| crystal | case | functional | remark | ¹⁷O C_Q [MHz] |
|---|---|---|---|---|
| amorphous InGaZnO4 of low density (4.75 g/cm³) | O atom (bonded to 1 Ga and 2 Zn at 1.81 to 1.93 Å), defect-free, quenched sample 8 | HSE06 on r2SCAN geometries | such values missed their lab check; a learned potential made the glass | 5.38 |